First-principles data

BiSbSeTe₂ [C2/m], two-dimensional (2D) nanosheet, 1-layer by LDA => cleavage energy E_cl 0.33 J/m2
In₃PAsSb [Imm2], (010)-oriented surface, film thickness 6.5 Å by PET-MAD-S 1.6 (machine-learned potential) => specific surface energy 0.59 J/m2
NiAs-type CrTe by RPBE => magnetization M 1.95 μB/atom [experiment: saturation moment per atom = 1.25 μB]
Ga2AlSb3 [C2221], (110) surface, 11.6 Å film by PBEsol => average nearest-neighbor distance ⟨d_NN⟩ 2.669 Å, separation of the film's two opposite outermost atomic planes 10.46 Å, min. internuclear distance 2.635 Å
ordered Zr₀.₆Ti₀.₄N [R3̄m], point defect Nᵢ (q = 0), supercell size: 40 atoms, reference: pure elements by WC (remark: doubtful: it includes the strain energy of another functional's geometry) => defect formation enthalpy ΔH_f 2.83 eV
TaPtS₂Se₂ [P3̄m1], point defect V(S) (q = 0), supercell of 24 atoms by PBE+D3(BJ) => DOS near E_F (about ±0.4 eV) 0.405 states/eV per atom
In₃Se₂S [Cm], two-dimensional (2D) nanosheet, 1-layer by r²SCAN+D3(BJ) (remark: doubtful) => VBM depth below vacuum 6.39 eV
C₂Si [P3m1] by non-SCC DFTB (tight binding) => V/N 9.2 Å³ per atom
MgIn₃ [I4/mmm], (100)-oriented surface, film thickness 11.5 Å by PBE+D3(BJ) (remark: doubtful: it includes the strain energy of another functional's geometry) => specific surface energy 0.70 J/m2
Sr₂TiSnO₆ [C2/m], point defect V(Sr) (q = 0), supercell size: 30 atoms, reference: pure elements by PBE => defect formation enthalpy ΔH_f 8.55 eV
CaF2-type CoSi₂, point defect Ga(Si), on 1 of 16 sublattice sites by PBE => substitutional energy 0.72 eV
Au₃Cu [Pm3̄m], (111)-oriented surface, film thickness 6.9 Å by PET-MAD-S 1.6 (machine-learned potential) => specific surface energy 0.97 J/m2